First-principles data

According to r²SCAN, a (110)-oriented surface of Ga2MoO6 (space group #136) has an ionisation energy of 7.7 eV. According to r²SCAN, the (101) surface of Rb2PtH4 (space group P42/mnm) has an ionisation energy of 4.3 eV. At the r2SCAN+rVV10 level, a (010)-oriented surface of AlOBr (space group #29) shows an ionisation energy of 7.2 eV. According to GGA-PBEsol, a (12-32)-oriented surface of SrCu6HgIn6O14 (space group #148) has an ionisation energy of 4.8 eV. According to r²SCAN, a (110)-oriented surface of PtGe3O8 (space group #15) has an ionisation energy of 7.4 eV. According to r²SCAN, a (110)-oriented surface of CuInSnS4 thiospinel (space group #74) has an ionisation energy of 5.7 eV. According to r²SCAN, a (001)-oriented surface of La4O5Te (space group #119) has an ionisation energy of 6.1 eV. At the r²SCAN level, a (100)-oriented surface of BAs (space group #136) shows an ionisation energy of 4.9 eV. At the r²SCAN level, a (130)-oriented surface of LuHfTaN4 (space group #36) shows an ionisation energy of 4.2 eV. According to r2SCAN+rVV10, a (110)-oriented surface of VSbO5 (space group #15) has an ionisation energy of 9.2 eV. According to r²SCAN, the (0001) surface of Mg2CdB30C6N24 (space group P-3) has an ionisation energy of 5.6 eV. At the r²SCAN level, a (110)-oriented surface of ordered In0.5Ga0.5As (space group #26) shows an ionisation energy of 5.1 eV. According to r²SCAN, a (110)-oriented surface of SiSe2 (space group #122) has an ionisation energy of 6.0 eV. According to r2SCAN+D4, a (10-2)-oriented surface of SbSeBr (space group #11) has an ionisation energy of 6.0 eV. At the r2SCAN+U+rVV10 level, the (001) surface of HfV2O6 (space group C2/m) shows an ionisation energy of 5.4 eV. At the r2SCAN+U+rVV10 level, the (21-1) surface of Cu3O2(O2) (space group P21/c) shows an ionisation energy of 5.8 eV.